When the recoil ejection of GeH2 from the surface of (100)-oriented Si0.5Ge0.5 (2×1 reconstruction, starting termination of one H per dimer atom, subsequent HCl uptake of 2.4 nm⁻²) (COM kick to GeH2 along the outward normal, E_recoil = 6.415 eV, 2 Ge-Si bonds to slab, group's Ge at depth 3.18 Å from topmost atom, A_cell = 1.22 nm², T = 0 K, one run) is calculated with r2SCAN molecular dynamics, the GeH2 displacement along the outward normal at t = 13.99 fs is 0.55 angstrom, the GeH2 displacement along the outward normal at t = 27.19 fs is 1.02 angstrom, the GeH2 displacement along the outward normal at t = 44.79 fs is 1.52 angstrom, the GeH2 displacement along the outward normal at t = 71.19 fs is 2.02 angstrom, the GeH2 displacement along the outward normal at t = 118.8 fs is 2.51 angstrom and the GeH2 displacement along the outward normal at t = 176.91 fs is 3 angstrom.